First-principles data

compound & symmetry & case & theory & remark & result \\
\hline
NbVO$_{5}$ & Pnma & C$_{O}$ (site 3 of 4), site fraction 1/20 & HSEsol & - & theoretical largest E$_{g}$ near the Fermi energy 2.077 eV; theoretical E$_{gap}$ (HOMO-LUMO) 2.077 eV; net spin magnetisation per cell 2 μ_B; maximum local spin moment 0.882 μ_B \\
Na$_{2}$MoCl$_{5}$F & Cm & - & HSE06 & - & maximum local spin moment 1.709 μ_B \\
BaCrS$_{2}$ (100) surface & P4/nmm & film 6.8 angstroms in thickness & HISS & - & net magnetization 1.00 μ_B/atom \\
Nb$_{4}$Pd$_{5}$ & I4/mmm & V$_{Pd}^{0}$ (next to 6 Nb and 6 Pd), 27-site supercell, μ_Nb at the Nb-rich limit & PBEsol & - & formation energy E$_{f}$ 1.68 eV \\
Pb3SSe2 & C2/c & Cl substituting for S, 1 in 6 & HSE06 & doubtful: the k-mesh, or the interpolation on it, may be too coarse & theoretical largest E$_{g}$ near the Fermi energy 0.811 eV \\
BaSr$_{2}$SnO & P4/mmm & - & PBEsol & - & theoretical band gap 0.00 eV \\
ScAg$_{5}$ & P4/mmm & Zn$_{Ag}$ (next to 9 Ag and 1 Sc), site fraction 1/20 & HSE06 & - & mean density of states in a window of roughly ±0.4 eV centred on E$_{F}$ 0.342 states/eV per atom \\
In4GaAlN6 & R3 & Pb substituting for In (site 2 of 2), 1 in 8 & MS-B86bl & doubtful: it includes the strain energy of another functional's geometry & ΔE$_{sub}$ 1.77 eV \\
MgHfAs$_{2}$ (10$\bar{1}$0) surface & R$\bar{3}$m & film 6.6 angstroms in thickness & TM & doubtful: it includes the strain energy of another functional's geometry & E$_{surf}$ 1.38 J m-2 \\
Pd2Te3 & R-3m & neutral Te-on-Pd antisite, 35-atom cell, Te-rich & r2SCAN+SOC & doubtful: it includes the strain energy of another functional's geometry & formation energy E$_{f}$ 0.22 eV \\
Ag$_{2}$HgGeSeTe$_{3}$ & Cm & - & vdW-DF2 & - & mean density of states in a window of roughly ±0.2 eV centred on E$_{F}$ 0.079 states/eV per atom \\
Na$_{2}$LiAu$_{3}$ & P6$_{3}$/mmc & Mg$_{Na}$, site fraction 1/12 & GAM & - & mean density of states in a window of roughly ±0.4 eV centred on E$_{F}$ 0.293 states/eV per atom \\
Cr$_{2}$Pd$_{2}$C & - & (10$\bar{1}$1) surface slab, ~7 Å thick, indexed on the ordered crystal's axes & PBEsol+DMFT & - & maximum long-time d-shell magnetic moment in the paramagnetic phase 2.144 μ_B; max. d-shell μ$_{inst}$ 2.779 μ_B \\
InAl3N4 & Pm & - & r2SCAN & - & theoretical largest E$_{g}$ near the Fermi energy 2.619 eV; theoretical E$_{gap}$ (HOMO-LUMO) 2.619 eV \\
MnSi2 & - & (001) film, about 15 Å thick, with Au for the outermost Si & WC & - & mean density of states in a window of roughly ±0.2 eV centred on E$_{F}$ 0.475 states/eV per atom; spin polarisation of the electronic states near the Fermi level 6.60 %; maximum local spin moment 2.208 μ_B \\
CsCaSbCl6 & P312 & neutral Cl vacancy, 27-atom cell & MS-B86bl & doubtful & theoretical largest E$_{g}$ near the Fermi energy 1.400 eV \\